We ran PBEsol ΔSCF on r²SCAN+rVV10 geometries on a C atom (in C13H17O4Zr; bonded to H, O and 2 C; one of 2 alike) of the adsorbed product of the step O-Zr(MeCp)2(OMe)* + O3 → O-Zr(MeCp)(OMe)(MeCpO3)* (earlier: Zr(MeCp)2Me(OMe) binds at O-H and loses Me as CH4) on (101) surface of α-cristobalite SiO2 with a single-silanol density of 4.9 nm⁻² (adsorption density 0.61 nm⁻²) (remark: not checked against measurements; the product may have lower forms) and found that its core-level C 1s binding-energy shift (relative to C bonded to H, 2 C and Zr in gaseous Zr(MeCp)2Me(OMe), a mean over 4 such atoms) is 2.35 eV.
When a C atom (in C2H4; bonded to 2 H and C, and to Ir of the surface; one of 2 alike) of the adsorbed product of the step Et* → CH2=CH2* + H* (earlier: Et is adsorbed alone) on clean (111) surface of iridium (adsorption density 0.98 nm⁻²) is calculated with r²SCAN ΔSCF on r²SCAN+rVV10 geometries (remark: not checked against measurements; the product may have lower forms), the EB(C 1s) + Φ(adsorbate-free surface) − EB(C 1s, C bonded to 3 H and C in C2H6 gas) is -2.21 eV, the C 1s XPS shift, initial-state part (ref. C bonded to 3 H and 1 C in C2H6 gas, Φ of adsorbate-free surface added) is 1.58 eV and the final-state part of ΔBE(C 1s) vs. C bonded to 3 H and C in C2H6(g) (work function Φ of the adsorbate-free surface added) is -3.79 eV.
When a C atom (in C6H14NSi; bonded to 3 H and C; one of 4 alike) of reacted SiH3(NiPr2) (split into C6H14NSi (on Pd) and 3 × H (on Pd)) on clean (111) surface of palladium (adsorption density 0.95 nm⁻²) is calculated with RPBE ΔSCF on r²SCAN+rVV10 geometries (remark: not checked against measurements; other products may be lower; the hole is probably overscreened in this small cell), the EB(C 1s) + Φ(adsorbate-free surface) − EB(C 1s, C bonded to 3 H and C in SiH3(NiPr2) gas) is -0.60 eV.
We ran r²SCAN ΔSCF on r²SCAN+rVV10 geometries on a C atom (bonded to H, N and C; one of 2 alike) of intact adsorbed pyridine on ZnO(0001) (wurtzite, hydroxylated, 5.6 bridging OH/nm²) (adsorption density 0.92 nm⁻²) (remark: not checked against measurements; the slab has an unscreened polarization field; a bond of the surface opens; less sure, as electrons probably drifted into a level that the hole pulls down) and found that its ΔBE(C 1s) relative to C bonded to H, N and C in gaseous pyridine is -1.56 eV and its final-state (screening) part of the C 1s shift (relative to C bonded to H, N and C in gaseous pyridine) is -1.76 eV.
When a C atom (in C2H6In; bonded to 3 H and In; one of 2 alike) of reacted InMe3 (split into C2H6In (on O) and CH3 (on Ge)) on Ge(100)-(2×1), with one OH and one H on each dimer, and every OH on the same side of the row (coverage 0.78 per nm²) is calculated with r²SCAN ΔSCF on r²SCAN+rVV10 geometries (remark: not checked against measurements; other products may be lower), the ΔBE(C 1s) vs. C bonded to 3 H and In in InMe3(g) is -0.86 eV, the initial-state C 1s binding energy shift vs. C bonded to 3 H and In in gas-phase InMe3 is 0.53 eV and the screening part of the carbon 1s chemical shift, ref. C bound to 3 H and In in gaseous TMIn is -1.39 eV.
When a C atom (in C9H16HfN2; bonded to 2 H, N and Hf) of the adsorbed product of the step O-Hf(C5H5)(NMe2)2* + O → O-Hf(C5H5)(NMe2)(NMeCH2)* + OH (earlier: HfCp(NMe2)3 binds at O-H and loses NMe2 as HNMe2) on hydroxylated monoclinic HfO2(-111) surface (2.3 terminal OH/nm², 2.3 bridging OH/nm²) (adsorption density 0.76 nm⁻²) is calculated with r²SCAN ΔSCF on r²SCAN+rVV10 geometries (remark: not checked against measurements; the product may have lower forms), the C 1s binding energy shift vs. C bound to 3 H and N in HfCp(NMe2)3 vapor is -1.20 eV, the C 1s core-electron binding-energy shift excluding final-state screening, relative to C coordinated by 3 H and N in gas-phase HfCp(NMe₂)₃ is 0.76 eV and the C 1s final-state shift with respect to C bonded to 3 H and N in the free HfCp(NMe2)3 molecule is -1.96 eV.
When a C atom (in C6H16HfN2; bonded to 3 H and C; 2.7 Å above the adsorbate-free surface's top heavy atom) of the adsorbed product of the step O-H* + O-Hf(NEtMe)3* → (O)2Hf(NEtMe)2* + HNEtMe (earlier: Hf(NEtMe)4 binds at O-H and loses NEtMe as HNEtMe) on amorphous InGaZnO4 with 6.9 OH groups/nm² (adsorption density 0.86 nm⁻²) is calculated with HSE06 ΔSCF on r²SCAN+rVV10 geometries (remark: not checked against measurements; one small patch, and a learned potential made the glass; the surface is metastable, as it has a lower form; the product may have lower forms), the C 1s BE shift referenced to C attached to 3 H and one C in TEMAHf vapor is 0.32 eV.
When a C atom (bonded to 2 H, O and C; one of 3 alike) of intact adsorbed (3-aminopropyl)triethoxysilane on Ru(0001) with 1 ML of H in fcc sites (adsorption density 0.63 nm⁻²) is calculated with RPBE ΔSCF on r²SCAN+rVV10 geometries (remark: not checked against measurements; at best metastable, as a reacted form is lower), the core-level C 1s binding-energy shift (relative to C bonded to 2 H, O and C in gaseous APTES, after adding the adsorbate-free surface's work function) is -0.57 eV.
We ran r²SCAN ΔSCF on r²SCAN+rVV10 geometries on a C atom (bonded to H, O and 2 C) of intact adsorbed AlMe2(OiPr) on β-Si3N4(0001) termination carrying 6.0 OH + 6.0 NH per nm² (adsorption density 0.67 nm⁻²) (remark: not checked against measurements; the surface is metastable, as it has a lower form) and found that its C 1s CLS (zero at C attached to H, O and 2 C in gas-phase Me2AlOiPr) is -0.18 eV, its initial-state part of the C 1s shift (relative to C bonded to H, O and 2 C in gaseous AlMe2(OiPr)) is 0.71 eV and its final-state relaxation contribution to the C 1s core-level shift, referenced to C bonded to H, O and 2 C in the free AlMe2(OiPr) molecule is -0.89 eV.
We ran r²SCAN ΔSCF on r²SCAN+rVV10 geometries on a C atom (in CO; bonded to O, and to 3 Cu of the surface) of the adsorbed product of the step CoCp(CO)2 → Co(C5H5)(CO)* + CO* on clean (111) surface of copper (adsorption density 1.14 nm⁻²) (remark: not checked against measurements; not fully relaxed in its magnetic state; the product may have lower forms) and found that its C 1s binding energy shift vs. C bound to O and Co in gaseous CpCo(CO)2 (adsorbate-free surface's work function added) is -2.32 eV, its initial-state part of the C 1s shift (relative to C bonded to O and Co in gaseous CoCp(CO)2, after adding the adsorbate-free surface's work function) is 1.11 eV and its final-state (screening) part of the C 1s shift (relative to C bonded to O and Co in gaseous CoCp(CO)2, after adding the adsorbate-free surface's work function) is -3.43 eV.
When a C atom (bonded to 3 H, and to 2 Co of the surface) of intact adsorbed AlMe2Cl on bare Co(0001) (coverage 1.19 per nm²) is calculated with PBEsol ΔSCF on r²SCAN+rVV10 geometries (remark: not checked against measurements; partly dissociated, with a bond stretched by over 18%; at best metastable, as a reacted form is lower), the ΔBE(C 1s) vs. C bonded to 3 H and Al in AlMe2Cl(g) (adsorbate-free surface work function added) is -0.80 eV.
When a C atom (in a molecule with no bond to the surface; bonded to 3 H and N; one of 10 alike) of intact adsorbed Ta(NMe2)5 on (0001)-oriented α-Al2O3 with its surface hydroxylated to 15.3 bridging OH per nm² (adsorption density 0.73 nm⁻²) is calculated with r²SCAN ΔSCF on r²SCAN+rVV10 geometries (remark: not checked against measurements), the C 1s core-level shift vs. C bonded to 3 H and N in gas-phase Ta(NMe2)5 is -0.81 eV, the initial-state part of the C 1s shift (relative to C bonded to 3 H and N in gaseous Ta(NMe2)5) is -0.12 eV and the final-state (screening) part of the C 1s shift (relative to C bonded to 3 H and N in gaseous Ta(NMe2)5) is -0.69 eV.